Computed values

Formula & Space group & System & Functional & Remark & Result \\
\hline
Ga2AlN2As & Pm & neutral N vacancy (site 1 of 4), 24-atom cell & DFT-PBEsol & - & density of states N(E) averaged over approximately EF ± 0.4 eV 0.167 states/eV per atom \\
Co₇Hf₄Ge₆ & Im3̄m & In substitutional on Hf (InHf), 1/8 substitution & MS0 & - & density of states N(E) averaged over approximately EF ± 0.4 eV 0.504 states/eV per atom \\
TiPtSTe3 & P3m1 & P substituting for S, 1 in 4 & MS-B86bl & - & density of states N(E) averaged over approximately EF ± 0.4 eV 0.408 states/eV per atom; total magnetization of the cell 0.000 Bohr magnetons; maximum site-projected spin moment 0.000 Bohr magnetons \\
InIrY₂ & P4/mmm & neutral missing In atom (VIn), calculated in a cell of 32 atoms & DFT-HSE06 & - & density of states N(E) averaged over approximately EF ± 0.4 eV 0.440 states/eV per atom \\
VMo₃S₆Se₂ & P3m1 & neutral missing Mo atom (Va_Mo) (site 2 of 3), calculated in a cell of 36 atoms & LDA (VWN) & - & density of states N(E) averaged over approximately EF ± 0.4 eV 0.429 states/eV per atom; spin polarization near EF -4.63 %; total magnetization of the cell 1.634 Bohr magnetons; maximum site-projected spin moment 0.498 Bohr magnetons \\
Ti5Se4 & I4/m & Li substituting for Ti (12-fold site), 6.67% Li & rev-vdW-DF2 & - & density of states N(E) averaged over approximately EF ± 0.4 eV 0.756 states/eV per atom \\
VB₃ & C2/m & C substitutional on B (C_B) (4-fold site), 1/18 substitution & GAM & - & density of states N(E) averaged over approximately EF ± 0.4 eV 0.171 states/eV per atom \\
HfY₂N₃ & I4/mmm & La substitutional on Y (LaY), 1/10 substitution & optB88-vdW & - & density of states N(E) averaged over approximately EF ± 0.4 eV 0.188 states/eV per atom \\
Au₅Ru₄ & I4/mmm & - & HSEsol & - & density of states N(E) averaged over approximately EF ± 0.4 eV 0.731 states/eV per atom \\
YAlSi & I41md & - & r²SCAN+D3(BJ) & - & density of states N(E) averaged over approximately EF ± 0.4 eV 0.197 states/eV per atom \\
NbTa₂Hf₃N₆ & P3m1 & O substitutional on N (ON) (site 4 of 6), 1/24 substitution & WC & - & density of states N(E) averaged over approximately EF ± 0.4 eV 0.288 states/eV per atom \\
MoTi₂C₂Si & P3m1 & Ga substitutional on Si (GaSi) (6-fold site), 1/8 substitution & mBEEF & - & density of states N(E) averaged over approximately EF ± 0.4 eV 0.382 states/eV per atom \\
Pt₁₄MoNb & P4/mmm & neutral missing Pt atom (VPt) (site 4 of 5), calculated in a cell of 32 atoms & DFT-HSE06 & - & density of states N(E) averaged over approximately EF ± 0.4 eV 0.587 states/eV per atom \\
Ti₃GeN₂ & P6₃/mmc & - & HSE12s & - & density of states N(E) averaged over approximately EF ± 0.4 eV 0.353 states/eV per atom \\
AuSb & Fm3̄m & neutral missing Sb atom (VSb), calculated in a cell of 32 atoms & AM05 & - & density of states N(E) averaged over approximately EF ± 0.4 eV 0.488 states/eV per atom \\
Ga₄Pd₆Y & P6̄m2 & Cd substitutional on Ga (CdGa) (9-fold site), 1/12 substitution & DFT-HSE06 & - & density of states N(E) averaged over approximately EF ± 0.4 eV 0.330 states/eV per atom \\
A15 AuNb₃ & - & Pb substitutional on Nb (PbNb), 1/24 substitution & DFT-PBEsol & - & density of states N(E) averaged over approximately EF ± 0.4 eV 1.067 states/eV per atom \\
Ba2RhIr3Sn4 & P-4m2 & neutral Sn vacancy (site 3 of 3), 30-atom cell & DFT-HSE06 & - & density of states N(E) averaged over approximately EF ± 0.4 eV 0.408 states/eV per atom \\
L12 MnNi3 & Pm-3m & Nb substituting for Ni, 1 in 24 & DFT-PBEsol & - & density of states N(E) averaged over approximately EF ± 0.4 eV 1.064 states/eV per atom; spin polarization near EF 12.27 %; maximum site-projected spin moment 3.087 Bohr magnetons \\
SnCuPd₂ & P4/mmm & neutral missing Sn atom (VSn), calculated in a cell of 32 atoms & optB88-vdW & doubtful: the average over energy may be far from the value at the Fermi level itself, and can even change the other way & density of states N(E) averaged over approximately EF ± 0.4 eV 0.340 states/eV per atom \\
MnNiN2 & I-42d & Fe substituting for Ni, 1 in 8 & DFT-r2SCAN & - & density of states N(E) averaged over approximately EF ± 0.4 eV 0.665 states/eV per atom \\
Sn₂Rh₃Y & P6mm & Zn substitutional on Sn (ZnSn), 1/12 substitution & DFT-r2SCAN & - & density of states N(E) averaged over approximately EF ± 0.4 eV 0.363 states/eV per atom \\
ordered V₃Sn₀.₅Ge₀.₅ & Pm3̄ & - & r²SCAN+SOC & - & density of states N(E) averaged over approximately EF ± 0.4 eV 1.249 states/eV per atom \\
TaMoSSe3 & P3m1 & - & rVV10 & - & density of states N(E) averaged over approximately EF ± 0.4 eV 0.376 states/eV per atom \\
Sn₃Au₃Ca & P2₁/m & - & r²SCAN+SOC & - & density of states N(E) averaged over approximately EF ± 0.4 eV 0.383 states/eV per atom \\
GaLaCaSi & Amm2 & Ge substitutional on Si (GeSi), 1/7 substitution & BEEF-vdW & - & density of states N(E) averaged over approximately EF ± 0.4 eV 0.558 states/eV per atom \\
V₃Nb₂HfN₆ & P3m1 & - & mBEEF & - & density of states N(E) averaged over approximately EF ± 0.4 eV 0.353 states/eV per atom \\
Na2NiH4 & I4/mmm & Pd substituting for Ni, 1 in 9 & vdW-DF-cx & - & density of states N(E) averaged over approximately EF ± 0.4 eV 0.152 states/eV per atom \\
SnZn₅La₂ & P2₁/m & Ca substitutional on La (CaLa) (15-fold site), 1/8 substitution & optPBE-vdW & - & density of states N(E) averaged over approximately EF ± 0.4 eV 0.499 states/eV per atom \\
ZrInTe & P4/nmm & - & DFT-HSE06 & - & density of states N(E) averaged over approximately EF ± 0.4 eV 0.418 states/eV per atom \\
Co4Pd3Pt3Ni2 & P1 & - & DFT-PBEsol & - & density of states N(E) averaged over approximately EF ± 0.4 eV 1.173 states/eV per atom; spin polarization near EF -57.00 %; maximum site-projected spin moment 1.962 Bohr magnetons; enthalpy of mixing ΔH_mix from the Cm end members Co₂Pd₃Ni and Co₂Pt₃Ni -14.25 meV/atom \\
Zr2PdNi3In2 & P-4m2 & Hf substituting for Zr, 1 in 8 & DFT-HSE06 & - & density of states N(E) averaged over approximately EF ± 0.4 eV 0.515 states/eV per atom \\